orthorhombic NiMo2B2 was studied in r²SCAN, where its formation enthalpy equals -0.5 eV per atom. BSe2 (No. 4) (no spin) was studied in r2SCAN+rVV10, where its formation enthalpy equals -0.2 eV per atom. Within r²SCAN, BeTi2B3 (No. 25) is found to have a formation enthalpy of -0.9 eV per atom. Within r2SCAN+rVV10, AlCdBO4 (No. 62) is found to have a formation enthalpy of -2.5 eV per atom.